Computed values

| crystal | space group | functional | a [Å] | lattice parameter b [Å] | cell parameter along the c axis [Å] | volumetric mass density [g/cm³] | average nearest-neighbor distance ⟨d_NN⟩ [Å] | shortest bond length from Si to its first coordination sphere [Å] |
|---|---|---|---|---|---|---|---|---|
| Ta5Zr2TiSi4 | #35 | DFT (r2SCAN) | 5.104 | 8.953 | 8.758 | 10.35 | 2.631 | 2.552 |